{"formula": "Au1 Cu1 Mg1 Si1 Te4", "sg": "I-4, No. 82", "xc": "HSE06+D3", "calculated minimum vertical gap between the valence and conduction bands [eV]": 1.49, "crystal density [g/cm^3]": 6.18, "formation energy with respect to competing phases [meV/atom]": 53}
{"formula": "Cl1 Li1 S1 Zn1", "sg": "R3m, No. 160", "xc": "HSE06", "calculated minimum vertical gap between the valence and conduction bands [eV]": 3.98}
{"formula": "Al2 F2 O4 Si1", "sg": "P4_2/mnm, No. 136", "xc": "HSE06", "calculated minimum vertical gap between the valence and conduction bands [eV]": 7.78}
{"formula": "PtI2", "sg": "Pnnm", "xc": "r2SCAN", "calculated minimum vertical gap between the valence and conduction bands [eV]": 1.41}
{"formula": "Co2 Li1 O6 V1", "sg": "Cmc2_1, No. 36", "xc": "r²SCAN+U", "calculated minimum vertical gap between the valence and conduction bands [eV]": 2.08}
{"formula": "K3 Mg2 Na1 O8 Si2", "sg": "Pca2_1, No. 29", "xc": "HSE06", "calculated minimum vertical gap between the valence and conduction bands [eV]": 5.96}
{"formula": "Os1 P1 S1", "sg": "P2_1/c, No. 14", "xc": "HSE06", "calculated minimum vertical gap between the valence and conduction bands [eV]": 2.08, "calculated band gap with SOC [eV]": 1.57}
{"formula": "As2 Be3 Se2 Si1", "sg": "Pmc2_1, No. 26", "xc": "HSE06", "calculated minimum vertical gap between the valence and conduction bands [eV]": 2.04, "calculated band gap with SOC [eV]": 1.98}
{"formula": "Be1 Cu2 Si1 Te4", "sg": "I-4, No. 82", "xc": "r²SCANh", "calculated minimum vertical gap between the valence and conduction bands [eV]": 1.72, "calculated band gap with SOC [eV]": 1.23, "crystal density [g/cm^3]": 5.60, "formation energy with respect to competing phases [meV/atom]": -6}
{"formula": "KGaO2", "sg": "Pna21", "xc": "r2SCAN", "calculated minimum vertical gap between the valence and conduction bands [eV]": 3.82}
{"formula": "F13 H8 K5 Mg7 Na2", "sg": "P-4m2, No. 115", "xc": "r2SCAN", "calculated minimum vertical gap between the valence and conduction bands [eV]": 4.08}
{"formula": "As2 Se1 Te2", "sg": "P2_1/c, No. 14", "xc": "HSE06", "calculated minimum vertical gap between the valence and conduction bands [eV]": 1.19}
{"formula": "Be1 Fe1 O8 Si2 Zn2", "sg": "R3, No. 146", "xc": "r²SCAN+U", "calculated minimum vertical gap between the valence and conduction bands [eV]": 2.61}
{"formula": "C1 Se1 Y2", "sg": "R-3m, No. 166", "xc": "HSE06", "calculated minimum vertical gap between the valence and conduction bands [eV]": 0.84, "crystal density [g/cm^3]": 5.57, "formation energy with respect to competing phases [meV/atom]": -49}
{"formula": "LiThAgAs2", "sg": "P3m1", "xc": "HSEsol", "calculated minimum vertical gap between the valence and conduction bands [eV]": 1.73, "calculated band gap with SOC [eV]": 1.08, "crystal density [g/cm^3]": 7.58, "formation energy with respect to competing phases [meV/atom]": -9}
{"formula": "Nd1 O6 Ta1 Ti1", "sg": "P312, No. 149", "xc": "r²SCANh", "remark": "4f levels left out", "calculated minimum vertical gap between the valence and conduction bands [eV]": 4.95, "calculated band gap with SOC [eV]": 4.89}
{"formula": "Ca2 O8 Pb3", "sg": "C2/m, No. 12", "xc": "HSE06", "calculated minimum vertical gap between the valence and conduction bands [eV]": 2.42}
{"formula": "Mg1 O5 Sn2", "sg": "C2/c, No. 15", "xc": "HSE06", "calculated minimum vertical gap between the valence and conduction bands [eV]": 3.92, "crystal density [g/cm^3]": 5.98, "formation energy with respect to competing phases [meV/atom]": 57}
{"formula": "tellurium diiodide (TeI2)", "sg": "Pnnm, No. 58", "xc": "HSE06", "calculated minimum vertical gap between the valence and conduction bands [eV]": 1.31}
{"formula": "Ba9 C6 N20 O15 Si12", "sg": "P1, No. 1", "xc": "PBE0", "calculated minimum vertical gap between the valence and conduction bands [eV]": 5.81, "crystal density [g/cm^3]": 3.73}
{"formula": "Cs2 S4 Si1 Sr1", "sg": "I-42m, No. 121", "xc": "HSE06", "calculated minimum vertical gap between the valence and conduction bands [eV]": 3.97, "calculated band gap with SOC [eV]": 3.94}
{"formula": "Cu1 Mg1 P1", "sg": "F-43m, No. 216", "xc": "HSE06", "calculated minimum vertical gap between the valence and conduction bands [eV]": 1.78}
{"formula": "Mg2TiO3", "sg": "P-1", "xc": "HSE06", "calculated minimum vertical gap between the valence and conduction bands [eV]": 1.69}
{"formula": "beryllium telluride (BeTe)", "sg": "P4_2/mnm, No. 136", "xc": "HSE06", "calculated minimum vertical gap between the valence and conduction bands [eV]": 2.97, "experiment": "BeTe (zinc blende, F-43m): smallest direct gap = 4.1 eV (300 K, optical reflection)"}
{"formula": "Bi2 La4 O9", "sg": "P1, No. 1", "xc": "HSE06", "calculated minimum vertical gap between the valence and conduction bands [eV]": 3.86, "crystal density [g/cm^3]": 6.22, "formation energy with respect to competing phases [meV/atom]": 86}
{"formula": "AlSiAsO5", "sg": "C2/m", "xc": "HSE06", "calculated minimum vertical gap between the valence and conduction bands [eV]": 4.96}
{"formula": "Ba2 Li3 N4 Nb1", "sg": "Pnnm, No. 58", "xc": "HSE06", "calculated minimum vertical gap between the valence and conduction bands [eV]": 2.27, "calculated band gap with SOC [eV]": 2.27, "crystal density [g/cm^3]": 4.18, "formation energy with respect to competing phases [meV/atom]": 115}
{"formula": "B2 Be1 S4", "sg": "I-4, No. 82", "xc": "HSE06", "calculated minimum vertical gap between the valence and conduction bands [eV]": 3.30}
{"formula": "O4 Sm2", "sg": "P-3m1, No. 164", "xc": "HSE06", "remark": "4f levels left out", "calculated minimum vertical gap between the valence and conduction bands [eV]": 4.91}
{"formula": "Zr3W4N12", "sg": "P4/nbm", "xc": "HSE06", "calculated minimum vertical gap between the valence and conduction bands [eV]": 1.78, "calculated band gap with SOC [eV]": 1.57}
{"formula": "Al1 Br3 Cl6 Hg4 Tl2", "sg": "P1, No. 1", "xc": "HSEsol", "calculated minimum vertical gap between the valence and conduction bands [eV]": 3.97, "calculated band gap with SOC [eV]": 3.83, "crystal density [g/cm^3]": 5.42, "formation energy with respect to competing phases [meV/atom]": 31}
{"formula": "N4 Si2 W1", "sg": "P6_3/mmc, No. 194", "xc": "r2SCAN", "calculated minimum vertical gap between the valence and conduction bands [eV]": 2.56}